V_Ga near the Al2SiO5/GaN(0001) interface, 4.1 Å into the GaN from interface 2, the N face, (000-1), of GaN against Al2SiO5, at a site bonded to 4 N
functional: HSE06 hybrid DFT
remark: one site in one model; the defect moves or rebonds away from this site; not converged with the cell's size; this method missed its lab check; includes rebonding
E_T,vert(+3→+2) − E_V(GaN): 2.36 eV
E_relax after vertical transition (+3 → +2): 1.32 eV
E_T,vert(+2→+3) − E_V(GaN): 0.03 eV
E_relax after vertical transition (+2 → +3): 1.01 eV
ΔQ (+3/+2): 6.3 amu^½ Å

interstitial O near the interface of Al2O3 on GaN(0001), 0.1 Å into the amorphous Al2O3 from interface 2, the N face, (000-1), of GaN against Al2O3, bonded to 3 Al at charge 0, bonded to 3 Al at charge -2
functional: HSE06 hybrid DFT
remark: one site in one model; a metastable level; includes a wider rearrangement of the stack; the defect moves or rebonds away from this site; not converged with the cell's size; its depth differs with its charge; this method missed its lab check; includes rebonding
E_T,vert(-1→-2) − E_V(GaN): 3.32 eV
E_relax after vertical transition (-1 → -2): 2.22 eV
ΔQ (-1/-2): 6.5 amu^½ Å